First-principles data

Li3PS4 in I-42m, no. 121, neutral lithium vacancy defect (site 2 of 2), 32-site supercell | r²SCAN | average outward movement of the atoms coordinating the defect site: -0.115 angstrom | displacement d_max of the most displaced host atom: 0.153 angstrom
CdZnO2 in P3m1, no. 156, neutral oxygen vacancy defect (next to 1 Cd and 3 Zn), 36-site supercell | GGA-PBE | average outward movement of the atoms coordinating the defect site: 0.023 angstrom | displacement d_max of the most displaced host atom: 0.453 angstrom
Ge3Si in R3m, neutral Ge-on-Si antisite, 28-atom cell | GGA-PBEsol | average outward movement of the atoms coordinating the defect site: 0.041 angstrom | displacement d_max of the most displaced host atom: 0.041 angstrom
Pb3ZrTi2O9 in P4mm, no. 99, neutral oxygen vacancy defect (site 6 of 6), 30-site supercell | DFT-LDA | average outward movement of the atoms coordinating the defect site: 0.285 angstrom | displacement d_max of the most displaced host atom: 0.285 angstrom
GeSi5N8 in I-4, neutral Si vacancy (site 1 of 2), 28-atom cell | GGA-PBE | average outward movement of the atoms coordinating the defect site: 0.124 angstrom | displacement d_max of the most displaced host atom: 0.196 angstrom
SiGe2N4 in P2_1/m, no. 11, neutral nitrogen vacancy defect (site 3 of 4), 28-site supercell | GGA-PBEsol | average outward movement of the atoms coordinating the defect site: -0.116 angstrom | displacement d_max of the most displaced host atom: 0.368 angstrom
Ge3Si2 in Cm, no. 8, neutral silicon vacancy defect (site 3 of 4), 30-site supercell | GGA-PBEsol | average outward movement of the atoms coordinating the defect site: -0.534 angstrom | displacement d_max of the most displaced host atom: 1.924 angstrom
B2 MnPd in Pm-3m, neutral Mn vacancy, 32-atom cell | r²SCAN | average outward movement of the atoms coordinating the defect site: -0.059 angstrom | displacement d_max of the most displaced host atom: 0.059 angstrom
MoN in P6_3/mmc, no. 194, neutral molybdenum vacancy defect (site 2 of 2), 32-site supercell | GGA-PBE | average outward movement of the atoms coordinating the defect site: 0.006 angstrom | displacement d_max of the most displaced host atom: 0.093 angstrom
BN in I-4m2, no. 119, neutral boron vacancy defect, 32-atom simulation cell, -2% equibiaxial strain parallel to (001) | GGA-PBE | average outward movement of the atoms coordinating the defect site: 0.124 angstrom | displacement d_max of the most displaced host atom: 0.124 angstrom
SnSi4C5 in R3m, no. 160, neutral tin-on-silicon antisite (site 1 of 4), 40-site supercell | GGA-PBEsol | average outward movement of the atoms coordinating the defect site: 0.179 angstrom | displacement d_max of the most displaced host atom: 0.254 angstrom
In2GaAlN4 in P3m1, neutral In vacancy (site 1 of 2), 32-atom cell | GGA-PBE | average outward movement of the atoms coordinating the defect site: 0.128 angstrom | displacement d_max of the most displaced host atom: 0.218 angstrom
HfSnO4 in Cmmm, no. 65, neutral tin-on-hafnium antisite, 24-site supercell | GGA-PBEsol | average outward movement of the atoms coordinating the defect site: 0.005 angstrom | displacement d_max of the most displaced host atom: 0.011 angstrom
W4SSe7 in P3m1, no. 156, neutral tungsten vacancy defect (site 1 of 4), 36-site supercell | PBE+D3(BJ) | average outward movement of the atoms coordinating the defect site: -0.061 angstrom | displacement d_max of the most displaced host atom: 0.065 angstrom
Nb2W2S5Se3 in P3m1, neutral S-on-Se antisite (site 2 of 3), 48-atom cell | PBE+D3(BJ) | average outward movement of the atoms coordinating the defect site: -0.035 angstrom | displacement d_max of the most displaced host atom: 0.035 angstrom
HfRe2 in P6_3/mmc, no. 194, neutral hafnium-on-rhenium antisite (site 2 of 2), 36-site supercell | r²SCAN | average outward movement of the atoms coordinating the defect site: 0.046 angstrom | displacement d_max of the most displaced host atom: 0.067 angstrom
monoclinic NaOH, neutral oxygen vacancy defect, 24-site supercell | GGA-PBEsol | average outward movement of the atoms coordinating the defect site: -0.767 angstrom | displacement d_max of the most displaced host atom: 0.767 angstrom
PtTe in R-3m, neutral Te-on-Pt antisite, under +1% of biaxial strain in the (0001) plane, 28-atom cell | GGA-PBEsol | average outward movement of the atoms coordinating the defect site: 0.219 angstrom | displacement d_max of the most displaced host atom: 0.388 angstrom
NbWSe4 in P-6m2, no. 187, neutral selenium vacancy defect (next to 3 W), 24-site supercell | rVV10 | average outward movement of the atoms coordinating the defect site: -0.072 angstrom | displacement d_max of the most displaced host atom: 0.085 angstrom
rutile MgF2 in P42/mnm, neutral Mg vacancy, 24-atom cell | GGA-PBEsol | average outward movement of the atoms coordinating the defect site: 0.162 angstrom | displacement d_max of the most displaced host atom: 0.201 angstrom
SrAgNiAs2 in I-4m2, no. 119, neutral silver vacancy defect, 25-atom simulation cell, +2% equibiaxial strain parallel to (001) | GGA-PBEsol | average outward movement of the atoms coordinating the defect site: -0.337 angstrom | displacement d_max of the most displaced host atom: 0.337 angstrom
TaSiC2 in P3m1, no. 156, neutral carbon vacancy defect (next to 3 Si and 1 Ta), 36-site supercell | r²SCAN | average outward movement of the atoms coordinating the defect site: -0.156 angstrom | displacement d_max of the most displaced host atom: 0.471 angstrom
Cu2InGaS4 in I-4, no. 82, neutral gallium-on-indium antisite, 32-site supercell | GGA-PBE | average outward movement of the atoms coordinating the defect site: -0.136 angstrom | displacement d_max of the most displaced host atom: 0.138 angstrom
HgBa2CuO4 in P4/mmm, no. 123, neutral oxygen vacancy defect (6-fold site), 32-site supercell | GGA-PBEsol | average outward movement of the atoms coordinating the defect site: -0.036 angstrom | displacement d_max of the most displaced host atom: 0.144 angstrom
Ga4Al3Sb7 in Cm, no. 8, neutral antimony vacancy defect (site 2 of 7), 42-site supercell | GGA-PBEsol | average outward movement of the atoms coordinating the defect site: -0.555 angstrom | displacement d_max of the most displaced host atom: 1.063 angstrom
In2Al3As5 in C2, neutral In-on-As antisite (site 3 of 3), 40-atom cell | GGA-PBE | average outward movement of the atoms coordinating the defect site: 0.162 angstrom | displacement d_max of the most displaced host atom: 0.238 angstrom
La2LuScO6 in Pm, no. 6, neutral oxygen vacancy defect (site 1 of 6), 30-site supercell | GGA-PBEsol | average outward movement of the atoms coordinating the defect site: 0.049 angstrom | displacement d_max of the most displaced host atom: 0.097 angstrom
Al2SeS in P-6m2, no. 187, neutral aluminum vacancy defect (next to 1 Al and 3 Se), 32-site supercell | PBE+D3(BJ) | average outward movement of the atoms coordinating the defect site: -0.677 angstrom | displacement d_max of the most displaced host atom: 1.246 angstrom
KCaCO3F in P-6m2, no. 187, neutral oxygen vacancy defect, 28-site supercell | GGA-PBE | average outward movement of the atoms coordinating the defect site: -0.242 angstrom | displacement d_max of the most displaced host atom: 0.242 angstrom
Al3GaO6 in Cm, no. 8, neutral gallium-on-aluminum antisite (site 3 of 3), 30-site supercell | GGA-PBEsol | average outward movement of the atoms coordinating the defect site: 0.060 angstrom | displacement d_max of the most displaced host atom: 0.070 angstrom
SrSiO3 in Pm-3m, no. 221, neutral strontium vacancy defect, 40-site supercell | r²SCAN | average outward movement of the atoms coordinating the defect site: 0.013 angstrom | displacement d_max of the most displaced host atom: 0.089 angstrom
AlSb in F-43m, no. 216, neutral antimony vacancy defect, 54-site supercell | GGA-PBEsol | average outward movement of the atoms coordinating the defect site: -0.293 angstrom | displacement d_max of the most displaced host atom: 0.293 angstrom